crystal	space group	method	total magnetic moment per atom [μB per atom]
AgRhS2	R-3m	DFT (r2SCAN)	0.00